Calculated properties

## an interstitial N2 molecule in amorphous In-Zn oxide (In:Zn = 1:3), charge 0, as an N2 molecule, with N bonded to no metal, and N bonded to Zn at 2.26 Å
r²SCAN results
remark: a learned potential made the glass
N–N bond length: 1.101 angstrom
ω_max of the defect (harmonic, host fixed): 2292 cm⁻¹
average Bader effective charge of the N in question: -0.07 e

## interstitial N2 molecule in amorphous In-Ga-Zn oxide (In:Ga:Zn = 2:1:2), charge 0, as an N2 molecule, with N bonded to Zn at 2.34 Å, and N bonded to no metal
r²SCAN results
remark: a learned potential made the glass
N–N bond length: 1.097 angstrom
ω_max of the defect (harmonic, host fixed): 2337 cm⁻¹
average Bader effective charge of the N in question: -0.07 e

## N2 as a molecular interstitial in an amorphous oxide with cation composition In:Zn = 1:5, charge 0, as an N2 molecule, with N bonded to no metal, and N bonded to Zn at 2.21 Å
r²SCAN results
remark: a learned potential made the glass
N–N bond length: 1.099 angstrom
ω_max of the defect (harmonic, host fixed): 2318 cm⁻¹
average Bader effective charge of the N in question: -0.07 e

## an interstitial N2 molecule in amorphous In-Zn oxide (In:Zn = 1:2), charge 0, as an N2 molecule, with N bonded to no metal, and N bonded to In at 2.45 Å
r²SCAN results
remark: a learned potential made the glass
N–N bond length: 1.098 angstrom
ω_max of the defect (harmonic, host fixed): 2338 cm⁻¹
average Bader effective charge of the N in question: -0.07 e

## an interstitial N2 molecule in amorphous In-Ga oxide (In:Ga = 2:1), charge 0, as an N2 molecule, with N bonded to no metal, and N bonded to no metal
r²SCAN results
remark: a learned potential made the glass
N–N bond length: 1.098 angstrom
ω_max of the defect (harmonic, host fixed): 2323 cm⁻¹
average Bader effective charge of the N in question: -0.08 e

## interstitial N2 molecule in amorphous In-Ga-Zn oxide (In:Ga:Zn = 1:1:4), charge 0, as an N2 molecule, with N bonded to no metal, and N bonded to no metal
r²SCAN results
remark: a learned potential made the glass
N–N bond length: 1.097 angstrom
ω_max of the defect (harmonic, host fixed): 2349 cm⁻¹
average Bader effective charge of the N in question: -0.06 e

## interstitial N2 molecule in amorphous In-Ga-Zn oxide (In:Ga:Zn = 1:1:2), charge 0, as an N2 molecule, with N bonded to no metal, and N bonded to In at 2.57 Å
r²SCAN results
remark: a learned potential made the glass
N–N bond length: 1.093 angstrom
ω_max of the defect (harmonic, host fixed): 2389 cm⁻¹
average Bader effective charge of the N in question: -0.04 e

## interstitial N2 molecule in amorphous In-Ga-Zn oxide (In:Ga:Zn = 1:2:1), charge 0, as an N2 molecule, with N bonded to no metal, and N bonded to In at 2.50 Å
r²SCAN results
remark: a learned potential made the glass
N–N bond length: 1.093 angstrom
ω_max of the defect (harmonic, host fixed): 2397 cm⁻¹
average Bader effective charge of the N in question: -0.03 e

## N2 as a molecular interstitial in an amorphous oxide with cation composition In:Zn = 2:1, charge 0, as an N2 molecule, with N bonded to no metal, and N bonded to no metal
r²SCAN results
remark: a learned potential made the glass
N–N bond length: 1.092 angstrom
ω_max of the defect (harmonic, host fixed): 2401 cm⁻¹
average Bader effective charge of the N in question: -0.06 e

## an interstitial N2 molecule in amorphous Ga-Zn oxide (Ga:Zn = 1:2), charge 0, as an N2 molecule, with N bonded to Zn at 2.50 Å, and N bonded to no metal
r²SCAN results
remark: a learned potential made the glass
N–N bond length: 1.093 angstrom
ω_max of the defect (harmonic, host fixed): 2412 cm⁻¹
average Bader effective charge of the N in question: -0.02 e

## interstitial N2 molecule in amorphous In-Ga-Zn oxide (In:Ga:Zn = 5:1:3), charge 0, as an N2 molecule, with N bonded to In at 2.63 Å, and N bonded to Zn at 2.14 Å
r²SCAN results
remark: a learned potential made the glass
N–N bond length: 1.097 angstrom
ω_max of the defect (harmonic, host fixed): 2330 cm⁻¹
average Bader effective charge of the N in question: -0.08 e

## interstitial N2 molecule in amorphous In-Ga-Zn oxide (In:Ga:Zn = 5:1:6), charge 0, as an N2 molecule, with N bonded to no metal, and N bonded to In at 2.57 Å
r²SCAN results
remark: a learned potential made the glass
N–N bond length: 1.095 angstrom
ω_max of the defect (harmonic, host fixed): 2367 cm⁻¹
average Bader effective charge of the N in question: -0.06 e

## (N2)_i in a-Ga2O3, charge 0, as an N2 molecule, with N bonded to no metal, and N bonded to no metal
r²SCAN results
remark: a learned potential made the glass
N–N bond length: 1.097 angstrom
ω_max of the defect (harmonic, host fixed): 2357 cm⁻¹
average Bader effective charge of the N in question: -0.05 e

## an interstitial N2 molecule in amorphous In-Ga oxide (In:Ga = 1:2), charge 0, as an N2 molecule, with N bonded to no metal, and N bonded to no metal
r²SCAN results
remark: a learned potential made the glass
N–N bond length: 1.095 angstrom
ω_max of the defect (harmonic, host fixed): 2375 cm⁻¹
average Bader effective charge of the N in question: -0.05 e

## N2 as a molecular interstitial in an amorphous oxide with cation composition Ga:Zn = 1:5, charge 0, as an N2 molecule, with N bonded to Zn at 2.43 Å, and N bonded to no metal
r²SCAN results
remark: a learned potential made the glass
N–N bond length: 1.096 angstrom
ω_max of the defect (harmonic, host fixed): 2366 cm⁻¹
average Bader effective charge of the N in question: -0.05 e

## N2 as a molecular interstitial in an amorphous oxide with cation composition Ga:Zn = 5:1, charge 0, as an N2 molecule, with N bonded to no metal, and N bonded to no metal
r²SCAN results
remark: a learned potential made the glass
N–N bond length: 1.092 angstrom
ω_max of the defect (harmonic, host fixed): 2408 cm⁻¹
average Bader effective charge of the N in question: -0.04 e